| crystal | space group | system | functional | theoretical E_gap [eV] | measured |
|---|---|---|---|---|---|
| 1T-NbSe2 | P-3m1 | +5.4% shear strain between [11-20] and [0001] | HSE06+D3(BJ) | 0.00 | unstrained NbSe2 (2H, P63/mmc): band gap = 0 eV (a metal, no gap) |